Calculated properties

1. TiAl (titanium aluminide) (No. 123), free-standing [100] NW (diameter 1.01 nm), indexed to the four-atom unit cell, 20 atoms per translational repeat, i.e. Al10Ti10: RPBE on rescaled r2SCAN geometries maximum atomic magnetic moment 1.23 μ_B, min. on-site moment μ_min (negative if antiparallel to μ_max) -1.08 μ_B, Σμ_i over all atoms in the 20-atom cell 2.93 μ_B